* Mn-doped stepped Mo(321) (one dopant atom on the Mo site 4.0 Å below the surface): BEEF-vdW on rescaled rev-vdW-DF2 geometries (remark: the same calculation in rev-vdW-DF2 missed its lab check on pure metals; its moment differs between functionals, so its structure may too) energy of substituting a free manganese atom for molybdenum, with the removed atom going to solid molybdenum -2.87 eV
* N2H4 adsorbed on Ru(0001) precovered with 0.6 cymene per nm², 1.59 nm² cell, cymene: p-cymene: optB88-vdW//rev-vdW-DF2 (remark: the same calculation in rev-vdW-DF2 missed its lab check on clean surfaces; the clean surface's cell may differ in width) ΔE_ads relative to the clean surface (positive = weaker adsorption) 0.26 eV
* bare, unpassivated (0001) surface of the α polymorph of Al2O3, C atom (bonded to H and 2 C) of intact adsorbed hexafluoroacetylacetone (enol), coverage = 0.73/nm2: HSE06 ΔSCF on r²SCAN+rVV10 geometries (remark: its lab check passed, but had no case like this; at best metastable, as a reacted form is lower; a bond of the surface opens) BE(C 1s) relative to E_vac of the surface prior to adsorption (single-line experimental calibration) 290.18 eV
* aq. reaction producing H2O + GaCl2(OPH2)(H2O) from H2O2 + GaCl2(PH2)(H2O), solutes in molecular (undissociated) form, 1 M in pure water, implicit solvation only: ωB97M-V/SMD//B3LYP-D4 (remark: checked against only a few measurements) reaction free energy at 25 °C -326.3 kJ/mol, electronic reaction energy -340.9 kJ/mol
* aq. reaction producing SiF3(OH) + SiH4 from SiF3(SiH3) + H2O, solutes in molecular (undissociated) form, 1 M in pure water, implicit solvation only: ωB97M-V/C-PCM//B3LYP-D4 (remark: checked against only a few measurements) reaction free energy at 25 °C -124.4 kJ/mol
* bare TiN(100) compared with a-Si3N4 terminated by 4.3 NH2 and 4.3 NH groups per nm², initial uptake of bis(ethylcyclopentadienyl)ruthenium after the inhibitor benzotriazole (100 Pa; a full layer wherever it stays), precursor pressure at the surface 10 Pa: transition-state theory on optB88-vdW//r²SCAN+rVV10 (no better than guessing on published processes) (remark: r2SCAN+rVV10 missed its lab check on sticking probabilities; first steps on ideal surfaces, not a film's selectivity; one patch of a glass that a learned potential made; the slab has a lower form; this approach missed its lab check on selectivity; uptake on Si3N4 may be too low; uptake on TiN(100) may be too low) decades of uptake selectivity, TiN(100) over Si3N4, at 150 °C 13.7, decades of uptake selectivity, TiN(100) over Si3N4, at 250 °C 11.2, decades of uptake selectivity, TiN(100) over Si3N4, at 350 °C 9.5
* RhCl(CO)2* → Rh(CO)2* + Cl* on Rh(111) precovered with 6.0 NH/nm², periodic surface cell of 1.01 square nanometres: harmonic transition-state theory on rev-vdW-DF2 (remark: this method missed its lab check on clean surfaces' barriers; the barrier may be too high, as the path starts above the reactants' lowest state; the saddle has no imaginary mode on a rigid slab; may be too fast, as any rise to the separated fragments isn't counted) decadic logarithm of the reactive sticking coefficient at 300 °C in the absence of blocking by the layer 0.0
* a-GaZnO (Ga:Zn = 2:1), O atom (bonded to 2 Ga and 1 Zn at 1.83 to 2.00 Å), quenched structure 1, no defects: r2SCAN (remark: such values missed their lab check; a learned potential made the glass) ¹⁷O C_Q 5.66 MHz, asymmetry parameter η of the electric field gradient tensor 0.78
* β-silicon nitride [#176], Cr atom occupying a Si lattice site, μ_tot(q = 0) = 2 μB, μ_tot(q = -1) = 3 μB: HSE06 configuration-coordinate difference ΔQ between the q = 0 and q = -1 equilibrium geometries 1.20 amu^½ Å, largest shift in atomic position between the relaxed 0 and -1 charge states 0.13 Å
* KCu4As2 [#166], relaxed using the r2SCAN functional: PBEsol + Boltzmann transport with a constant mean free path (remark: the same calculation in r2SCAN missed its lab check; the mean Hall coefficient's sign depends on the scattering that is assumed; so anisotropic that a polycrystal's value can lie far from the mean; numerically unsure, as it hardly conducts in one direction) Hall carrier density at 295 K from the absolute value of the average Hall coefficient 0.499 ×10²² cm⁻³
* NbI2 → NbI + I (gas phase): B2GP-PLYP-D3(BJ)//ωB97X-D3(BJ) (remark: not checked against measurements; includes a large, rough spin-orbit shift) BDE at 0 K 3.66 eV
* slab of Si(111) whose top-layer atoms are each capped with one H, etch step (*Si)GeF3 + H2O(g) → *SiH + GeF3(OH)(g) (H2O breaking the last Ge-Si back bond), lateral cell size: 1.15 nm²: r²SCAN+rVV10 Ge-O distance at the transition state (a bond that the reaction forms) 1.89 Å, Si-H distance at the transition state (a bond that the reaction forms) 1.74 Å, scissile O–H bond length in the transition structure 1.40 Å, scissile Ge–Si bond length in the transition structure 2.75 Å, lower bound on the imaginary frequency of the transition state 1149 1/cm